| formula | space group | functional | formation enthalpy [eV atom⁻¹] |
|---|---|---|---|
| RaGaH3 | R3m | r²SCAN | -0.24 |